First-principles data

formula & symmetry & method & result \\
\hline
La4PtAu3 & Pmm2 & DFT (r2SCAN) & electrons per atom (filled shells, La 5d) 2.2; band centre from the Fermi level (filled shells, La 5d) -2.29 eV; electrons per atom (filled shells, La 4f) 0.2; band centre from the Fermi level (filled shells, La 4f) -2.29 eV; electrons per atom (filled shells, Pt 5d) 8.9; band centre from the Fermi level (filled shells, Pt 5d) -3.24 eV \\
AgSeS & P2/m & DFT (r2SCAN) & permittivity at 633 nm (ε1) -0.38; permittivity at 633 nm (ε2) 3.8 \\
Rb2NiAuO4 & Cm & r2SCAN+U shifted to the HSE06 gap & calculated onset above band gap 0.50 eV; onset of direct absorption at 10 per μm 3.43 eV; direct absorption at 589 nm 0.00 per μm; efficiency of an ideal solar cell 0.5 μm thick by direct absorption 4.1 % \\
ordered CaIrGa$_{0.5}$Al$_{0.5}$ & Ibam & DFT (r2SCAN) & colour CIELAB (L*) 80; colour CIELAB (a*) 3; colour CIELAB (b*) 0.00; colour CIELAB (C*) 3 \\